DFT results

formula & space group & system & functional & result \\
\hline
KBaAs & P4/nmm & - & r²SCAN+rVV10 & ρ 4.04 g/cc; energy relative to the most stable decomposition products 51 meV/atom; cohesive energy (E_coh) 3.03 eV/atom \\
K2AgF6 & I4/mmm & - & PET-OMat, harmonic (on a structure that the potential relaxed and DFT didn't) & frequency of the softest zone-centre optic mode with a machine-learning interatomic potential (negative when imaginary) -34 1/cm; highest Γ-point phonon frequency without LO-TO splitting (machine-learning potential) 563 1/cm; lowest phonon frequency at cell-doubling wavevectors from a machine-learning potential (negative if imaginary) -33 1/cm; imaginary soft-mode frequency from an ML potential (most negative value, 0 if none) -34 1/cm; maximum phonon frequency (machine-learning potential) 576 1/cm \\
NiCoTe2 & P-3m1 & without spin polarization & r2SCAN meta-GGA & cell volume per atom 17.8 Å³ per atom \\
KVMoO6 & P-1 & - & r²SCAN+rVV10 & formation energy from the elements -2.31 eV/atom \\
KLuTe2 & R-3m & - & HSE06 hybrid DFT & magnetization M 0.00 μB/atom \\
Rb2SeBr6 & Fm-3m & - & rev-vdW-DF2 & calculated bandgap 1.44 eV \\
YHfO3F & P21/c & - & r²SCANh & calculated bandgap 5.88 eV \\
Ni(NH3)2Cl2 (diamminenickel(II) chloride) & Cm & - & r²SCAN+rVV10 & interchain binding energy 380 meV/Å \\
D023 MgAg3 & - & - & r2SCAN meta-GGA & ρ 8.29 g/cc; energy relative to the most stable decomposition products -11 meV/atom; cohesive energy (E_coh) 2.71 eV/atom; electronic DOS g(EF) 0.24 per eV per atom \\
Li5Ca3MnN6 & P31m & - & r2SCAN meta-GGA & formation energy from the elements -0.76 eV/atom \\
Rb3Lu2InO6 & Cm & - & HSE06 hybrid DFT & calculated lowest direct bandgap 4.60 eV; ρ 6.99 g/cc; energy relative to the most stable decomposition products 44 meV/atom \\
EuCuAs & P63/mmc & - & r²SCAN+rVV10 & shear elastic modulus 50.2 GPa; Young's modulus E 123 GPa \\